Q: What does r²SCAN+rVV10 give for monoclinic InAlSnO5 (P2/m)?
A: The formation energy from the elements is -2.3 eV per atom.

Task: estimate the r2SCAN result for rhombohedral Hf6CrMn3Ga2N2 (R-3m).
Answer: formation energy from the elements -0.8 eV per atom